Simulation summary

* MgNiPt2O6 in R3, #146, temperature: 300, mass of: Mg, mass: 58.7: Boltzmann equation in r²SCAN+U, with Mg's mass set to 58.7 r2SCAN+U BTE mode-averaged phonon linewidth normalized by frequency at room temperature with mass substitution on one element 0.88 %, fraction of κL due to wave-like tunneling at room temperature from the r2SCAN+U Boltzmann transport equation with one element's atomic mass altered 0.81 %, four-phonon scattering fraction for heat-carrying phonons at room temperature (BTE, r2SCAN+U, one element's mass changed) 4.4 %, phonon MFP at 50% κL accumulation at room temperature from the r2SCAN+U BTE with the atomic mass of one element modified 103.7 nm